Co₃Ge (cobalt germanide) [Pm3̄m] | r²SCAN | cobalt electric field gradient (Vzz) 2.11 ×10²¹ V/m² | EFG asymmetry (Co) 0.00 | magnitude of CQ(Co) 21.4 MHz | highest Co NQR frequency 4.59 MHz | germanium electric field gradient (Vzz) 0.00 ×10²¹ V/m²
Sr₂SiS₈O₂₈ [P2₁/c] | r²SCAN | conduction-band density-of-states effective mass 0.76 m_0 | CB effective density of states at 300 K 1.7e+19 cm⁻³ | energy of the next conduction band above the lowest one 0.35 eV | effective mass of a hole (m*h) 13 m_0 | hole DOS mass mdh 13 m_0 | hole effective density of states (Nv) at 300 K 1.2e+21 cm⁻³